Simulation summary

Compound, Space group, System, Method, Remark, Result
β-Si3N4(0001) functionalized with NH2 at 6.0/nm² and NH at 6.0/nm², -, "band of the antisymmetric N-H stretch of weakly hydrogen-bonded NH2 bonded to Hf and Si (one mode per cell) at the reacting site after the step N-H* + Hf(OMe)4 → N-Hf(OMe)3* + MeOH, 1.5 nm² cell", r²SCAN+rVV10, such values missed their lab check in r2SCAN+rVV10; the product may have lower forms, ν̃_harm 3593 cm-1; harmonic frequency with H replaced by D 2648 cm-1
(2×2)-O_fcc/Ir(111) at θ_O = 0.25, -, "N atom (bonded to 3 Si, and to Ir of the surface) of intact adsorbed trisilylamine, coverage 0.98 per nm²", RPBE ΔSCF on r²SCAN+rVV10 geometries, "not checked against measurements; at best metastable, as a reacted form is lower", "nitrogen 1s core-electron binding energy shift (ΔCEBE) from N bonded to 3 Si in gaseous SiH3(NSi2H6), after addition of the work function of the surface without adsorbate -0.34 eV"
amorphous In-Ga oxide (In:Ga = 1:1), -, "In atom (bonded to 6 O; 2.91 Å from the defect) at an O vacancy holding two H (charge +2; as one H on metal and a hydroxyl; the missing O was bonded to 1 In and 2 Ga; nearest metals Ga at 1.8 Å, Ga at 1.9 Å, In at 2.4 Å, Ga at 3.4 Å and In at 3.8 Å)", DFT-r2SCAN, "such values missed their lab check, which had only other elements; a learned potential made the glass", C_Q(¹¹⁵In) 173 MHz; EFG asymmetry parameter η 0.68
zinc-blende BP, F-43m, Al at an interstitial site, r²SCAN with HSE06 band edges, a lower state may be missing; an unsure finite-size correction, "zero-phonon line (ZPL) for electron capture at q = +3 1.20 eV; E_rel (e⁻ capture at q = +3) 0.05 eV; PL FWHM (300 K, electron capture, initial charge +3) 0.12 eV"
Ta2O5 in the amorphous state, -, "reaction Ta-O + HF → Ta-F + H-O of one molecule with one Ta-O bond, at one 2.01 Å bond picked for a low transition state, with the attacked Ta bonded to 5 O, and the leaving O to 3 Ta at angles of 100° and 141° to the bond", PBE0-D3(BJ) on r²SCAN+rVV10 geometries, a learned potential made the glass, "calculated zone-center band gap of the bare supercell before adding the molecule 5.52 eV; calculated band gap Eg of the simulation cell (Γ point, pre-reactive complex) 5.55 eV"
amorphous SiO2 surface with 4.1 OH groups per nm², -, "band of the antisymmetric Si-O stretch of O bonded to two Si (one mode per cell) at the reacting site after the step O-H* + SiMe3(OEt) → O-SiMe3* + EtOH, 1.5 nm² cell", rev-vdW-DF2, "not checked against measurements; one small patch, and a learned potential made the glass; the product may have lower forms", "infrared intensity I⊥ (per cell, field perpendicular to the surface plane) 140 km/mol"
S vacancy near the interface of amorphous SiO2 on monolayer MoS2, -, "1.5 Å into the monolayer MoS2 from interface 1, total charge 0, reaction: the S vacancy + H2 → 2 H on its cations", r²SCAN+rVV10 + transition-state theory with a kT/h prefactor, one path at one site in one model; a lower spin state wasn't relaxed; not checked against measurements, "decadic logarithm of the forward rate constant in 1/s, corrected for zero-point energy, at 125 °C 2.5; decadic logarithm of the forward rate constant in 1/s, corrected for zero-point energy, at 400 °C 7.0; base-10 logarithm of the reverse rate constant (s⁻¹) including zero-point energy at 125 °C 1.2; base-10 logarithm of the reverse rate constant (s⁻¹) including zero-point energy at 400 °C 6.2"
isolated neutral K–Mn atom pair, -, "lowest electronic state found, spin-unrestricted", scalar-relativistic MP2, unlike r2SCAN's, net number of unpaired spins at a separation of 1.2 Å 2; net number of unpaired spins at a separation of 1.3 Å 2; net number of unpaired spins at a separation of 1.4 Å 2; net number of unpaired spins at a separation of 1.6 Å 2; net number of unpaired spins at a separation of 2.4 Å 6; net number of unpaired spins at a separation of 2.6 Å 6
7L-WSe2 in the AbA/BcB/CaC/AbA/BcB/CaC/AbA stacking configuration, -, "sites lettered from the bottom, anions in capitals", HSE06-D3(BJ) on r²SCAN+rVV10 geometries, not checked against measurements, "out-of-plane potential difference (top minus bottom, in vacuum) -278.0 mV; 2D electric polarization along the upward surface normal -2.461 pC/m"
B1-phase Ga0.75Sc0.25N with In occupying 8.33% of cation sites, -, "stress-free, one quasi-random Ga32Sc12In4N48 cell", r²SCAN+rVV10, -, effective coordination number of Ga 5.9; mean bond length at Ga sites 2.134 Å; effective coordination number of Sc 5.9; mean bond length at Sc sites 2.202 Å; effective coordination number of In 5.9; mean bond length at In sites 2.235 Å
"Ru(0001), with a quarter layer of O in hcp hollows (2×2)", -, "S atom (in SH; bonded to H, and to 3 Ru of the surface) of the adsorbed product of the step H2S → SH* + H* (H2S dissociates at a bond to H), coverage 0.99 per nm²", PBEsol ΔSCF on r²SCAN+rVV10 geometries, the product may have lower forms, Fermi-referenced S 2p3/2 XPS binding energy calibrated to a single measured peak 162.58 eV
"OH-terminated m-HfO2(-111) (terminal OH: 2.3 nm⁻², bridging OH: 2.3 nm⁻²)", -, "Ru atom (in C5H5Ru; bonded to 5 C, and to 3 O and Hf of the surface) of the adsorbed product of the step O-H* + RuCp2 → O-Ru(C5H5)* + CpH, coverage 0.76 per nm²", r²SCAN on r²SCAN+rVV10 geometries, the product may have lower forms, "Ru Bader charge (ground state) 0.74 e; Bader charge on Ru in the core-hole state, including the charge of the hole 0.57 e; adsorbate's uptake of Bader electrons in response to core ionisation (overstates the charge transfer) 0.48"
amorphous Ga-Zn mixed oxide with a molar Ga-to-Zn ratio of 1:2, -, "Zn atom (bonded to 4 O; 3.55 Å from the defect) at an O vacancy (charge 0; the missing O was bonded to 1 Ga and 2 Zn; nearest metals Ga at 1.5 Å, Zn at 1.6 Å, Zn at 2.0 Å, Ga at 3.1 Å and Zn at 3.6 Å)", HSE06 on r²SCAN geometries, such values missed their lab check; a learned potential made the glass, ⁶⁷Zn C_Q -14.2 MHz
amorphous In-Ga-Zn oxide (In:Ga:Zn = 2:1:1), -, "O atom (bonded to 1 In, 1 Ga and 1 Zn; 1.77 Å from the defect) at interstitial H (charge -1; as a hydroxyl; nearest metals Zn at 2.4 Å, Zn at 2.5 Å, In at 2.6 Å, In at 2.8 Å and In at 3.0 Å)", LAK on r²SCAN geometries, "such values missed their lab check; a learned potential made the glass; metals trap two of the electrons, and in HSE06 such forms are almost never as stable as charge +1", ¹⁷O C_Q 3.37 MHz
gaseous Zn(iPr), -, name: isopropylzinc, ωB97M-V without VV10//ωB97X-D3(BJ), not checked against measurements, mean electronic polarisability at zero frequency 12.6 Å^3
dimer-reconstructed Si(100)-(2×1) surface with each dimer atom capped by one Cl, -, "etch step (*Si)2(*SiCl)Si• + BCl3(g) → (*Si)2(*SiCl)SiCl + BCl2(g) (the dangling bond taking Cl from BCl3), 1.18 nm² cell", RPBE//r²SCAN+rVV10, r2SCAN+rVV10 missed its lab check on barriers; semilocal DFT tends to lower or remove radicals' barriers, "Ea from the adsorbed state 1.19 eV; apparent activation barrier relative to the separated reactants 1.32 eV; reverse activation barrier relative to the adsorbed products 0.12 eV; overall energy barrier, desorption included (largest energy rise from any state to any later state) 1.32 eV"
C2H2 adsorbed on the clean anatase TiO2(101) surface, -, "coverage 0.86 per nm², intact", r²SCAN+rVV10, -, "E_def(surface) 0.08 eV; distortion energy of the adsorbate, E_dist,ads 0.00 eV; interaction energy between the distorted adsorbate and distorted surface -0.67 eV; E_ads,nl (nonlocal dispersion part of the adsorption energy) -0.17 eV; ΔZPVE upon adsorption 0.04 eV; highest adsorbate harmonic frequency 3476 cm-1"
BaTiO3 perovskite, -, "(110) film at -2% biaxial strain, space group Amm2, pseudocubic axes a ≤ b", r²SCAN+rVV10, not checked against measurements, mean Ti polar displacement along the a axis 0.114 Å; average polar shift of Ti in the b direction 0.113 Å; average Ti polar off-centering along c 0.000 Å
single vanadium atom adsorbed on the Si-terminated (10-11) facet of VSi2 in the C40 structure, -, top atoms shifted to the lowest form found in the cut's own cell, DFT-PBEsol, not checked against measurements; its lowest form is V on Si's site plus Si adatom; uses lower magnetic states in which it wasn't relaxed; this form of the face wouldn't be stable in equilibrium, "E_f,eff (300 °C, stoichiometric bulk reference) 1.11 eV"
orthorhombic TiSi2, Cmcm, "substitutional C on the Si site, the 4c Si site whose nearest neighbor is Si at 2.38 Å", DFT-PBEsol, not checked against measurements, "E_f − E_f,min for C sites, Ti-rich limit bounded by zero native defect formation energy 0.00 eV; E_f − E_f,min for C sites, Si-rich limit bounded by zero native defect formation energy 0.69 eV; formation energy relative to the most stable C site, at the midpoint of the chemical potential range 0.00 eV"
ferroelectric LiNbO3, R3c, Ru at an interstitial site, DFT-HSE06, a lower state may be missing; a further charge may be stable; the carriers may be the host's own; a charge may not be stable; this method missed its lab check, most positive stable charge state 6 e
(111)-stacked superlattice of perovskite-structured SrTiO3 and SrZrO3, -, "1 and 3 cation planes in turn, stress-free, space group P21/c, pseudocubic axes a ≤ b ≤ c", DFT (LDA), the same calculation in r2SCAN+rVV10 missed its lab check; omits the quantum motion that keeps real SrTiO3 non-polar, "soft-mode frequency (E ∥ a) 119 cm-1; ω_soft (E ∥ b) 149 cm-1; wavenumber of the soft transverse optical phonon polarised along c 149 cm-1; relative contribution of the soft mode to the lattice dielectric constant along a 0.30; soft-mode fraction of the ionic dielectric tensor component ε_ion,bb 0.12; ratio of the soft-mode dielectric strength to the ionic permittivity along c 0.12"
amorphous InGaZnO_x (In/Ga/Zn molar ratio 1/3/2), -, "O atom (neighbours Ga at 1.87 Å (which has 5 O), Ga at 1.90 Å (4 O), Zn at 1.98 Å (4 O); 3.96 Å from the defect) at an O vacancy (charge +2; the missing O was bonded to 1 In, 1 Ga and 1 Zn; nearest metals In at 2.2 Å, Ga at 2.5 Å, Zn at 2.7 Å, Zn at 3.0 Å and Ga at 3.8 Å)", LAK with a full core hole on r²SCAN geometries, such values missed their lab check; a learned potential made the glass; includes a lasting rearrangement of the glass, "O K-edge onset energy relative to that of the same atom in the defect-free cell 0.35 eV; ΔE_centroid (O K-edge XAS, relative to the same atom without the defect) -0.03 eV"
hydroxyl-covered β-Ga2O3(010) surface bearing 5.8 terminal and 5.8 bridging OH groups nm⁻², -, "reaction O-GaMe2* + H2O → O-GaMe(OH)* + CH4 (co-reactant's ligand exchange; following O-H* + GaMe3 → O-GaMe2* + CH4; the grafted Ga is bonded to one O and one OH of the surface), 1.37 nm² cell", r²SCAN+rVV10, -, bond distance of the new Ga-O bond in the product state 1.94 Å